At the PET-OMat-S (machine-learned potential) level, Al2GaIn5Sb8 (Cm) (+3% (001) biaxial strain, out-of-plane dimension fixed) shows an E(ε) − E(0) of 11.82 meV/atom and an average in-plane normal stress (+ tensile, − compressive) of 2.477 GPa.
At the SevenNet-l3i5 (machine-learned potential) level, B2 AlFe (biaxial ε_∥ = -0.8%, (111) plane) shows an E(ε) − E(0) of 2.040 meV/atom and an average in-plane normal stress (+ tensile, − compressive) of -3.490 GPa.
At the PBEsol level, Al2B6N5P3 (P3m1) (uniaxial [1-100] strain of -2%) shows an E(ε) − E(0) of 4.157 meV/atom and a tension-positive uniaxial stress of -7.434 GPa.
According to PET-OMat-S (machine-learned potential), Sr2CoWO6 (Fm-3m) (+1.6% biaxial strain in the (001) plane) has an E(ε) − E(0) of 3.924 meV/atom and an average in-plane normal stress (+ tensile, − compressive) of 3.059 GPa.
According to rVV10, C6H8N10O10 (P-1) (biaxial ε_∥ = +0.8%, (010) plane) has an E(ε) − E(0) of 0.149 meV/atom and an average in-plane normal stress (+ tensile, − compressive) of 0.337 GPa.
At the r2SCAN+rVV10 level, In2B4PSb5 (P3m1) (-0.75% biaxial strain in the (0001) plane) (remark: doubtful) shows an E(ε) − E(0) of 0.156 meV/atom.
At the LDA level, BiInCs2I6 (Fm-3m) (biaxial ε_∥ = +1.5%, (111) plane) shows an E(ε) − E(0) of 1.094 meV/atom and an average in-plane normal stress (+ tensile, − compressive) of 0.254 GPa.
According to PBEsol, Zn2PN3 (Cmc21) (+1% biaxial strain in the (001) plane) has an E(ε) − E(0) of 2.086 meV/atom and an average in-plane normal stress (+ tensile, − compressive) of 3.811 GPa.
At the rigid-ion Morse (force field) level, Mg2GeO4 (I-42d) (+3% biaxial strain in the (001) plane, other dimensions held) shows an E(ε) − E(0) of 13.54 meV/atom and an average in-plane normal stress (+ tensile, − compressive) of 5.585 GPa.
According to r2SCAN, ZnAg2SiSSe3 (Cm) (biaxial ε_∥ = +2.4%, (001) plane) has an E(ε) − E(0) of 6.636 meV/atom and an average in-plane normal stress (+ tensile, − compressive) of 1.933 GPa.
According to MACE-MPA-0 (machine-learned potential), Pb2Sn4STe5 (P3m1) (uniaxial [11-20] strain of -3%) has an E(ε) − E(0) of 3.335 meV/atom and a tension-positive uniaxial stress of -1.147 GPa.
At the r2SCAN level, TaCu5 (P-62m) (+3% uniaxial strain along [0001], other dimensions held) (remark: doubtful) shows an E(ε) − E(0) of 8.997 meV/atom.
At the PET-MAD-S 1.6 (machine-learned potential) level, MoSiGe (P3212) (biaxial ε_∥ = +0.75%, (11-20) plane) shows an E(ε) − E(0) of 1.928 meV/atom and an average in-plane normal stress (+ tensile, − compressive) of 2.957 GPa.
At the PBEsol+SOC level, URbO3Cl (P21/m) (uniaxial ε_[100] = +3%, ε_⊥ = 0) shows an E(ε) − E(0) of 2.806 meV/atom and a tension-positive uniaxial stress of 1.392 GPa.
At the SevenNet-0 (machine-learned potential) level, FeCo4Ni2 (R3m) (-0.5% biaxial strain in the (0001) plane) shows an E(ε) − E(0) of 0.652 meV/atom and an average in-plane normal stress (+ tensile, − compressive) of -2.043 GPa.
At the vdW-DF-C09 level, rhombohedral As2Te3 (biaxial ε_∥ = +1.5%, (0001) plane) shows an E(ε) − E(0) of 3.541 meV/atom and an average in-plane normal stress (+ tensile, − compressive) of 1.232 GPa.